DFT results

formula	system	method	remark	result
O vacancy with 2 N in place of 2 O beside it near the interface of amorphous Al2O3 on amorphous InGaZnO4	0.7 Å into the a-InGaZnO4 from interface 2	r2SCAN meta-GGA	one site in one model; one charge is only metastable; the glass itself may hold the carrier; the defect moves or rebonds away from this site; includes a wider rearrangement of the stack; the same calculation in HSE06 missed its lab check	ε(0/-2) − E_VBM, a-InGaZnO4 2.25 eV
missing O atom with 2 H atoms added, near the boundary of amorphous HfO2 on amorphous InGaZnO4	2.4 Å into the a-InGaZnO4 from interface 1	r2SCAN meta-GGA	one site in one model; one charge is only metastable; the glass itself may hold the carrier; includes a wider rearrangement of the stack; the same calculation in HSE06 missed its lab check	ε(+2/+1) − E_VBM, a-InGaZnO4 2.24 eV; ε(+2/0) − E_VBM, a-InGaZnO4 2.22 eV; ε(+1/0) − E_VBM, a-InGaZnO4 2.20 eV
a Ga vacancy with added H near the interface of amorphous SiO2 on amorphous InGaZnO4	2.6 Å into the amorphous InGaZnO4 from interface 1	r2SCAN meta-GGA	one site in one model; the glass itself may hold the carrier; includes a wider rearrangement of the stack; the same calculation in HSE06 missed its lab check	ε(+2/+1) − E_VBM, a-InGaZnO4 0.31 eV; ε(0/-2) − E_VBM, a-InGaZnO4 0.65 eV